According to r2SCAN, Bi incorporated on the Pt sublattice (BiPt) (site 3 of 3) in Al1 Pt3 [P4/mbm, no. 127] (1 in every 24 substituted) (remark: doubtful: a label or description may not fit the structure that was computed) has a substitutional energy of 1.52 eV. According to HSE06, Li substituting for Zn (next to 3 Pd) in Ba4PdCuZn2 [P-6m2] (1 in 8) has a substitutional energy of 0.38 eV. At the SevenNet-0+D3(BJ) (machine-learned potential) level, P incorporated on the S sublattice (PS) (site 1 of 2) in Rh2 S3 [Pbcn, no. 60] (1 in every 24 substituted) shows a substitutional energy of 0.06 eV. At the HSE06 level, Be incorporated on the Ga sublattice (BeGa) in As2 Ga2 In1 Sb1 [I-4m2, no. 119] (1 in every 10 substituted) (remark: doubtful: it includes the strain energy of another functional's geometry) shows a substitutional energy of 0.97 eV. At the HSE06 level, P incorporated on the Se sublattice (PSe) in Al2 Mg1 Se4 [P-42m, no. 111] (1 in every 16 substituted) shows a substitutional energy of 2.07 eV. According to PBEsol, Sr substituting for Ba in BaRh2Zn2 [I4/mmm] (1 in 5) has a substitutional energy of -0.20 eV. According to LDA, P incorporated on the N sublattice (PN) in Fe1 N1 Ni2 Pd1 [P4/mmm, no. 123] (1 in every 6 substituted) (remark: doubtful: it includes the strain energy of another functional's geometry) has a substitutional energy of 1.73 eV. According to revTPSS, Br incorporated on the Te sublattice (BrTe) (3-fold site) in Mo3 Te4 [R-3, no. 148] (1 in every 16 substituted) (remark: doubtful: it includes the strain energy of another functional's geometry) has a substitutional energy of -0.54 eV. According to LDA, Cl incorporated on the S sublattice (ClS) (next to 2 In and 1 Sc) in In1 S3 Sc1 [Cc, no. 9] (1 in every 18 substituted) (remark: doubtful: it includes the strain energy of another functional's geometry) has a substitutional energy of 0.09 eV. At the HSE06 level, Mo incorporated on the Ti sublattice (MoTi) in MoSi2-type Ti2Pd [I4/mmm, no. 139] (1 in every 18 substituted) (remark: doubtful) shows a substitutional energy of 1.04 eV. According to MACE-MPA-0 (machine-learned potential), In incorporated on the Al sublattice (InAl) in Al1 N1 Y3 [Pm-3m, no. 221] (1 in every 8 substituted) has a substitutional energy of -0.46 eV. According to r2SCAN, Si substituting for Ga in Sc3Rh4Ga [R-3m] (1 in 4) has a substitutional energy of 0.15 eV. At the BLYP level, La incorporated on the Sc sublattice (LaSc) (next to 8 Al) in Ag1 Al3 Sc4 [Pmmm, no. 47] (1 in every 16 substituted) (remark: doubtful: it includes the strain energy of another functional's geometry) shows a substitutional energy of 0.71 eV. According to PET-OMat-S (machine-learned potential), C incorporated on the N sublattice (CN) (site 1 of 2) in Mo3 N6 Nb1 Ti2 [R3, no. 146] (1 in every 24 substituted) has a substitutional energy of 1.43 eV. According to r2SCAN, Ni incorporated on the Se sublattice (NiSe) (site 2 of 3) in Se3 Zr1 [P21/m, no. 11] (1 in every 24 substituted) (remark: doubtful: it includes the strain energy of another functional's geometry) has a substitutional energy of 1.03 eV. At the PBEsol level, Nb incorporated on the U sublattice (NbU) in Na4 O5 U1 [I4/m, no. 87] (1 in every 4 substituted) shows a substitutional energy of 4.37 eV. At the AM05 level, Si incorporated on the As sublattice (SiAs) (site 4 of 4) in Al1 As4 In6 P3 [Cm, no. 8] (1 in every 12 substituted) (remark: doubtful: it includes the strain energy of another functional's geometry) shows a substitutional energy of 0.98 eV. At the N12 level, Cd substituting for Ga (site 3 of 4) in CaNi4Ga8 [C2/m] (1 in 16) (remark: doubtful: it includes the strain energy of another functional's geometry) shows a substitutional energy of 0.96 eV. According to PET-MAD-S 1.6 (machine-learned potential), In incorporated on the Sn sublattice (InSn) in Hf1 Sn1 Te4 [P3m1, no. 156] (1 in every 4 substituted) (remark: doubtful: it includes the strain energy of another functional's geometry) has a substitutional energy of -0.10 eV. At the HSE06 level, Pb incorporated on the Ag sublattice (PbAg) in Ag1 Y4 [I4/m, no. 87] (1 in every 5 substituted) shows a substitutional energy of -0.75 eV. At the WC level, Pd incorporated on the Cu sublattice (PdCu) (8-fold site) in Cu3 Sr5 [Fmmm, no. 69] (1 in every 12 substituted) (remark: doubtful: it includes the strain energy of another functional's geometry) shows a substitutional energy of -1.53 eV. According to PBEsol, In incorporated on the Ge sublattice (InGe) in Ge1 La2 Mo1 O8 [I-4, no. 82] (1 in every 5 substituted) has a substitutional energy of 2.88 eV. According to PBEsol, Ti incorporated on the Ta sublattice (TiTa) in Ba3 La1 O9 Ta2 [P-3m1, no. 164] (1 in every 6 substituted) has a substitutional energy of -1.41 eV. According to HSE06, Sn substituting for Bi (5-fold site) in Ba2SrPd4Bi3 [C222] (1 in 9) has a substitutional energy of -0.16 eV.